DFT results

| formula | space group | system | theory | remark | result |
|---|---|---|---|---|---|
| wurtzite-type ZnO | - | (0001) film at +2% biaxial strain | r2SCAN+rVV10 | - | CN_eff(Zn) 4.0; mean bond distance of Zn to its bonded neighbours 1.981 Å; CN_eff(O) 4.0; mean bond distance of O to its bonded neighbours 1.981 Å |
| free pair of neutral xenon and barium atoms | - | lowest electronic state found, positive if the Ba end is positive | scalar-relativistic r2SCAN | - | dipole moment at a separation of 2.4 Å -0.28 D; dipole moment at a separation of 2.6 Å -1.15 D; dipole moment at a separation of 2.8 Å -1.93 D; dipole moment at a separation of 3 Å -2.51 D; dipole moment at a separation of 3.25 Å -2.87 D; dipole moment at a separation of 3.5 Å -2.85 D |
| free pair of neutral silicon and indium atoms | - | lowest electronic state found, classical scattering by the repulsive part of the potential, by centre-of-mass energy | scalar-relativistic Hartree-Fock | not checked against measurements | momentum-transfer cross section at 100 eV 3.88 Å²; momentum-transfer cross section at 300 eV 2.36 Å²; momentum-transfer cross section at 1000 eV 1.21 Å²; momentum-transfer cross section at 3000 eV 0.577 Å² |
| monoclinic Ga2O3 | - | Ga vacancy, charge +2, spin 3/2, on the Ga site with 4 O at a mean 1.84 Å, about C1 symmetry, nucleus: O with 1 O at 1.31 Å and 2 Ga at 2.01 to 2.22 Å, 5.48 Å from the atom with the most spin | r2SCAN on HSE06 geometries | a lower, rearranged state exists; the state is in doubt; the ground state is unsure; in a test radical the isotropic part was over 25% off the all-electron value | ¹⁷O isotropic hyperfine coupling constant -17.6 MHz; anisotropic part b of the ¹⁷O hyperfine interaction (A∥ = a_iso + 2b) -20.9 MHz |
| W | Im-3m | Ag diffusing by the vacancy mechanism, on W's site, paired with a vacancy of W | r²SCAN | this method missed its lab check on differences between solutes | Ea for diffusion, equilibrium cv 4.95 eV; activation energy of diffusion at a fixed vacancy concentration 1.34 eV |
| gas-phase reaction Al(C2H5)2Br → Al(C2H5)2 + Br | - | - | RPBE//PBE0-D3(BJ) | not checked against measurements | ΔH_298K of reaction 401.5 kJ/mol |
| gaseous IrI4⁺ | - | singlet, cation of: iridium tetraiodide | ωB97M-V//ωB97X-D3(BJ) | - | electronic energy of the triplet state with respect to the singlet state 0.50 eV |
| bixbyite In2O3 | - | vacancy–H defect pair (V(In)–H(i)), charge -1, spin 1/2, on the In site with 6 O at a mean 2.19 Å, about C1 symmetry, nucleus: O with 1 H at 2.05 Å and 3 In at 2.14 to 2.15 Å, 2.98 Å from the atom with the most spin | r2SCAN on HSE06 geometries | this charge is never the stable one | ¹⁷O quadrupole coupling constant 2.58 MHz; Voronoi spin population of the atom 0.044 electrons |
| the reaction CHNH* → CH* + NH* on Si-terminated TiSi(210) (axes b < c < a) | - | - | harmonic transition-state theory on optB88-vdW//rev-vdW-DF2 | the same calculation in rev-vdW-DF2 missed its lab check on barriers | log10(k1/s⁻¹), forward step, T = 200 °C 4.5; log10(k1/s⁻¹), forward step, T = 300 °C 6.1; log10(k1/s⁻¹), forward step, T = 400 °C 7.2; lg(k_rev/s⁻¹) at 300 °C, site-normalised, unit coverages -2.8 |
| sublimation 1/2 Ga2(tBu-dad)2H2(s) → GaC10H21N2(g) | - | molecular crystal, space group P21/c, 2 formula units per primitive cell, an ordered model of a disordered crystal | rev-vdW-DF2 | this method missed its lab check on differences between like compounds; this functional's sublimation energies depend on the pseudopotentials | ΔE_sub (static, no vibrations) 120.1 kJ/mol; heat of sublimation at 298 K (approximated as static energy − 2RT) 115.1 kJ/mol |
| a-TiO2 (4.1 OH/nm²) | - | methoxo(methyl)bis(methylcyclopentadienyl)hafnium adsorbed, 1.46 nm² cell, gas at 10 Pa | transition-state theory on optB88-vdW//r2SCAN+rVV10 | not checked against measurements; one patch of a glass that a learned potential made | base-10 logarithm of the equilibrium fractional coverage of the intact adsorbate at 250 °C, without reactions -3.0 |
| otherwise H-covered Si(001) with a (2×1) reconstruction | - | reaction Si2H6(g) → SiH3* + SiH3* (dissociative adsorption; SiH3 goes to the Si atom and SiH3 to the C atom) at the two atoms of one dimer (bare Si and bare C), 2.36 nm² cell | RPBE//r2SCAN+rVV10 | not checked against measurements | E_ads of the unreacted molecule (negative = bound) 0.31 eV; reaction energy with the separated reactants as the zero of energy, to the product -1.64 eV |
| gaseous silicon dichloride (SiCl2) | - | Si atom (bonded to 2 Cl), isolated molecule | PBEsol ΔSCF on r2SCAN+rVV10 geometries | - | Si 2p3/2 binding energy (referenced to the vacuum level, calibrated to one measured line) 109.23 eV; silicon 2p3/2 core-electron binding energy shift (ΔCEBE) from Si bonded to 4 H in gaseous SiH4 2.13 eV |
| low-density a-InGaZnO4 model with ρ = 5.24 g·cm⁻³ | - | In atom (with a share of the trapped electrons; neighbours O at 2.06, 2.09 and 2.25 Å; nearest metal In at 2.76 Å; 2.13 Å from the defect) at an O vacancy holding one H (charge -1; as H on metal; the missing O was bonded to 2 In and 2 Zn; nearest metals In at 1.5 Å, In at 2.1 Å, Zn at 2.5 Å, Zn at 2.6 Å and Ga at 3.9 Å) | r²SCAN | a learned potential made the glass; metals trap two of the electrons, and in HSE06 such forms are almost never as stable as charge +1 | ns(defect) − ns(no defect) within the same atom's sphere 0.13 |
| monoclinic ZrO2 | P21/c | substitutional Cr impurity at the Zr site, net spin 2 μB at charge 0 and 3 μB at charge -1 | HSE | such values missed their lab check | PL band width W(0 K) for electron capture by the 0 state 0.65 eV |
| bare Ru(0001) slab | - | inhibitor layer of FC6H4NH2 (bound by FC6H4NH2 → C6H5NF* + ½ H2), 1.57 nm² cell | rev-vdW-DF2//r2SCAN+rVV10 | r2SCAN+rVV10 missed its lab check on layers' densities and losses | differential reaction energy per molecule between coverages of 0 and 0.6 nm⁻² -2.26 eV; differential reaction energy per molecule between coverages of 0.6 and 1.3 nm⁻² -2.21 eV; differential reaction energy per molecule between coverages of 1.3 and 1.9 nm⁻² -2.09 eV; differential reaction energy per molecule between coverages of 1.9 and 2.5 nm⁻² -0.76 eV; differential reaction energy per molecule between coverages of 2.5 and 3.2 nm⁻² -0.37 eV |